| Formula | Space group | Case | Functional | Remark | Result |
|---|---|---|---|---|---|
| K2Rb2OBr2 | I4/mmm | (001) surface plane, 8.6 Å film | HSE | - | surface energy per unit area 0.07 J/m2 |
| CrMgO3 | R-3 | Bi atom occupying a Cr lattice site (Bi(Cr)), 1 in 8 | r²SCAN | - | lattice parameter along the a axis 5.041 angstrom; cell parameter along the c axis 13.79 angstrom; mean dopant–neighbour distance over the 6 closest atoms 2.087 angstrom; per-atom volume change ΔV/V0 3.571 % |
| Ni2Y3DyGe6 | P6/mmm | - | GGA-PBEsol | - | E_f -0.81 eV/atom |
| Ga2InAlP3Sb | Pm | - | r²SCAN | - | alloy formation enthalpy from the R3m parent compounds In2Ga2P3Sb and Al2Ga2P3Sb -2.018 meV atom⁻¹ |
| CdMgSSe | Pm | (010) surface plane, 18.7 Å film | HSE | - | surface energy per unit area 0.44 J/m2 |
| Cu4TiMg | F-43m | neutral Ti vacancy (V(Ti)), 24-atom cell | HSE | - | density of electronic states g(E) within roughly 0.4 eV on either side of the Fermi level 0.474 states/eV per atom |
| YLuNi2In4 | Amm2 | - | GGA-PBEsol | - | E_f -0.48 eV/atom |
| Ga2In3P4Sb | P1 | neutral antisite Ga on the In sublattice (Ga(In)) (site 1 of 3), 40-atom cell | r²SCAN | - | average outward displacement of the defect's nearest neighbors -0.147 angstrom; maximum change in position of a host atom 0.156 angstrom |
| Zn3MgTe4 | Amm2 | Au atom occupying a Zn lattice site (Au(Zn)) (site 2 of 2), 1 in 12 | GGA-PBEsol | - | energy of substitution 1.32 eV |
| Re3MnCa2O16 | Cm | - | GGA-PBEsol | doubtful: it includes the strain energy of another functional's geometry | E_f -1.96 eV/atom |
| ε-FeSi | P213 | Ru substituting for Si, 1 in 16 | AM05 | doubtful: the moment doesn't fit the electron count, so bands are partly filled on this k-mesh | net spin magnetic moment per cell 13.55 μ_B; max. atomic spin moment ms 1.669 μ_B |
| ZnCuLaMg | F-43m | (110) surface plane, 12.2 Å film | LDA | - | density of electronic states g(E) within roughly 0.2 eV on either side of the Fermi level 0.625 states/eV per atom |
| FeNb4P | P4/mcc | Mo atom occupying a Nb lattice site (Mo(Nb)), 1 in 16 | r2SCAN+SOC | - | density of electronic states g(E) within roughly 0.4 eV on either side of the Fermi level 0.867 states/eV per atom |
| RuSbAs | P2_1/c | (010) surface plane, 12.8 Å film | HSEsol | - | CBM depth below vacuum 4.66 eV |
| InCr4CoSe8 | I-4m2 | Br substituting for Se (next to 3 Cr and 1 In), 1 in 16 | GGA-PBEsol | - | energy of substitution 0.28 eV |
| V2CuAl | P4/mmm | Ni substituting for Cu, 1 in 8 | SevenNet-l3i5 (machine-learned potential) | - | energy of substitution -0.57 eV |
| MnCo2Ni5 | Fmm2 | - | MACE-MPA-0 (machine-learned potential) | - | Hill shear modulus 89.18 GPa; polycrystalline Young's modulus (Hill) 230.7 GPa; Hill-averaged Poisson ratio 0.293; vL (polycrystal) 5.933 km/s; transverse wave speed cT in a polycrystalline solid 3.208 km/s; θD from elastic constants 476.9 K |
| Cd3SSe2 | P6_3mc | (10-10) surface plane, 11.0 Å film | LDA | - | CBM depth below vacuum 4.75 eV |
| NbLa2MgO6 | R-3 | (11-20) surface plane, 11.4 Å film | HSE | - | computed band gap Eg 1.20 eV |
| TaHf2Se6 | - | neutral Se vacancy (V(Se)) (next to 3 Hf) in a sheet, 27-atom cell, from the pure elements | r2SCAN+SOC | doubtful: it includes the strain energy of another functional's geometry | defect formation enthalpy ΔHf 3.19 eV |
| SnTe | Pnma | Pb atom occupying a Sn lattice site (Pb(Sn)), 1 in 16 | LDA | doubtful: it includes the strain energy of another functional's geometry | energy of substitution -0.20 eV |
| Al4CuCo2Ru | R-3m | neutral Al vacancy (V(Al)) (next to 4 Co, 3 Cu and 1 Ru), 32-atom cell | HSEsol | - | density of electronic states g(E) within roughly 0.4 eV on either side of the Fermi level 0.389 states/eV per atom |
| Ti3GeO8 | P2 | neutral Ge-on-Ti antisite (site 1 of 3), 24-atom cell, from the pure elements | MACE-MPA-0 (machine-learned potential) | - | defect formation enthalpy ΔHf 4.36 eV |
| AgCo5Ti4 | P4/mmm | - | HSE | - | density of electronic states g(E) within roughly 0.2 eV on either side of the Fermi level 0.438 states/eV per atom |